DFT results

We ran r2SCAN on a regular Si-Si bond with added N near the interface of Si4O5N2 on Si(001) (0.1 Å into the amorphous Si4O5N2 from interface 2) (remark: one site in one model; a lower state of another sort isn't counted; not checked against measurements) and found that its dissociation energy for release of a free N atom, defect charge q = 0 in both initial and final states is 5.77 eV, its binding energy relative to an isolated N atom with the Fermi level at the Si valence band maximum (positive = bound) is 5.77 eV and its dissociation energy to release a free N atom with the Fermi level at midgap of Si (positive if bound) is 5.77 eV.
We ran HSE06 on the N-decorated V_O near the interface between the (100) face of orthorhombic Hf₀.₅Zr₀.₅O₂ and amorphous SiO₂ (d = 0.7 Å from interface 1, in the o-Hf₀.₅Zr₀.₅O₂ region) (remark: one site in one model; a lower state of another sort isn't counted; the defect moves or rebonds away from this site; includes a wider rearrangement of the stack; its depth differs with its charge; not checked against measurements) and found that its binding energy (positive if bound) relative to a free N atom (Fermi level at the VBM of orthorhombic Hf0.5Zr0.5O2) is 8.37 eV.
When missing O atom with N added, near the boundary of amorphous Al₂O₃ on amorphous InGaZnO₄ (5.1 Å deep in a-Al₂O₃, measured from interface 2) is calculated with HSE06 (remark: one site in one model; includes a wider rearrangement of the stack; a lower structure may be missing; the defect moves or rebonds away from this site; an unsure charge correction; not checked against measurements), the nitrogen binding energy (positive when bound, relative to the free atom) for E_F at the top of the valence band of amorphous InGaZnO₄ is 7.77 eV and the binding energy with respect to atomic N (positive = exothermic binding) at E_F = E_V + E_g/2 of amorphous InGaZnO₄ is 3.83 eV.
We ran HISS on missing O atom with N added, near the boundary of amorphous Al₂O₃ on amorphous InGa₃Zn₂O₈ (4.9 Å deep in a-InGa₃Zn₂O₈, measured from interface 1) (remark: one site in one model; a lower structure may be missing; the defect moves or rebonds away from this site; a nearby site is lower; a lower state of another sort isn't counted; includes a wider rearrangement of the stack; its depth differs with its charge; not checked against measurements) and found that its nitrogen binding energy (positive when bound, relative to the free atom) for E_F at the top of the valence band of amorphous InGa₃Zn₂O₈ is 7.11 eV.
When an O vacancy with added N near the interface of amorphous Al2O3 on bixbyite In2O3(001) (1.2 Å into the amorphous Al2O3 from interface 1) is calculated with HISS (remark: one site in one model; a lower structure may be missing; includes a wider rearrangement of the stack; not checked against measurements), the binding energy with respect to free atomic nitrogen for a mid-gap Fermi level in bixbyite-type In₂O₃ (positive means favourable) is 2.41 eV.
When the N-decorated V_O near the interface between Al₂O₃ and Al₀.₂₅Ga₀.₇₅N(0001) (0.8 Å into amorphous Al₂O₃ from interface 1 (Ga face, (0001), of Al₀.₂₅Ga₀.₇₅N)) is calculated with HSE06 (remark: one site in one model; a nearby site is lower; a lower state of another sort isn't counted; a lower structure may be missing; a lower electronic state wasn't relaxed; not checked against measurements), the binding energy relative to an isolated N atom (positive if bound) with the Fermi level at the valence band maximum of Al₀.₂₅Ga₀.₇₅N is 2.55 eV.
We ran r2SCAN on an O vacancy with added N near the interface of monoclinic HfO₂(001) on amorphous SiO₂ (defect depth 0.8 Å from interface 2, host m-HfO₂) (remark: one site in one model; a lower state of another sort isn't counted; the passivant doesn't stay bonded at the defect; not checked against measurements) and found that its binding energy (positive if bound) relative to a free N atom (Fermi level at the VBM of monoclinic HfO2) is 4.00 eV.